Calculated properties

DFT-r2SCAN predicts that O12 P4 Rb1 Y1 (P2₁/c, no. 14) has a theoretical smallest direct gap of 6.45 eV.